{"formula": "Nb5WC2N4", "sg": "P3m1", "case": "phosphorus incorporated on the nitrogen sublattice (P_N) (site 4 of 4), 1/16 substitution", "xc": "PBEsol", "energy of substitution [eV]": 2.96}
{"formula": "ScAgCr2O8", "sg": "I-4m2", "case": "tungsten incorporated on the chromium sublattice (W_Cr) (site 2 of 2), 1/6 substitution", "xc": "M06-2X", "calculated width of the largest electronic gap close to EF [eV]": 4.418, "calculated HOMO-LUMO gap [eV]": 4.418}
{"formula": "1T''-vanadium ditelluride", "xc": "rVV10", "cell length a [Å]": 14.59, "unit cell dimension b [Å]": 3.640, "cell parameter along the c axis [Å]": 9.298, "mass density [g/cm3]": 6.590, "average distance from each atom to its closest neighbor [Å]": 2.667, "β (conventional cell) [deg]": 110.4}
{"formula": "Ba2MnCrP4O14", "sg": "P1", "xc": "PBEsol+DMFT", "maximum long-time d-shell magnetic moment in the paramagnetic phase [μ_B]": 4.871, "largest instantaneous d-shell magnetic moment [μ_B]": 4.884}
{"formula": "Ta4Mo3", "sg": "R3m", "case": "(11-20) surface plane, 11.3-Å-thick slab", "xc": "SevenNet-0 (machine-learned potential)", "E_surf [J/m²]": 2.42}
{"formula": "Ag4Tl4S6TeSe", "sg": "P1", "xc": "r2SCAN", "mean separation ⟨d⟩ between tellurium and its 4 closest neighbors [Å]": 2.806}
{"formula": "OsOCl2", "sg": "Immm", "xc": "LDA", "density of states within about 0.2 eV of the Fermi energy [states/eV per atom]": 0.221, "mean magnitude of the group velocity on the Fermi surface [10⁵ m/s]": 8.086}
{"formula": "Mn5Si3-type Y5Si3", "case": "titanium incorporated on the silicon sublattice (Ti_Si), 1/12 substitution", "xc": "HSE06", "energy of substitution [eV]": 3.33}
{"formula": "MgCu2TiS4", "sg": "I-4", "xc": "PBEsol", "isotropic shear modulus μ (Hill approximation) [GPa]": 17.94, "E_VRH [GPa]": 50.11, "C11 [GPa]": 98.24, "C12 [GPa]": 69.49, "C13 [GPa]": 73.09, "C33 [GPa]": 97.76}
{"formula": "Pd5Sn2", "sg": "Ibam", "case": "(110) surface, 11.5 Å film", "xc": "PET-OMAD-S (machine-learned potential)", "E_surf [J/m²]": 1.11}
{"formula": "RaCd2P2", "sg": "I4/mmm", "case": "(101) surface plane, 12.2-Å-thick slab", "xc": "HSE06", "calculated direct band gap [eV]": 1.185}
{"formula": "MgHgS2", "sg": "Cm", "xc": "PBEsol", "K0 [GPa]": 58}
{"formula": "CoNi2Te2", "sg": "Ibam", "case": "(110) surface, 10.3 Å film", "xc": "r2SCAN", "E_surf [J/m²]": 1.01}
{"formula": "Ba3Ag2", "sg": "R-3", "case": "lanthanum incorporated on the barium sublattice (La_Ba) (14-fold site), 1/18 substitution", "xc": "PBEsol", "energy of substitution [eV]": 0.27}
{"formula": "ZrTiSi4", "sg": "Pmma", "case": "(100) surface plane, 10.8-Å-thick slab", "xc": "PBEsol", "density of states within about 0.2 eV of the Fermi energy [states/eV per atom]": 0.357}
{"formula": "LaTlSSe", "sg": "R3m", "case": "(11-20) surface plane, 10.7-Å-thick slab", "xc": "PBEsol", "E_surf [J/m²]": 0.63}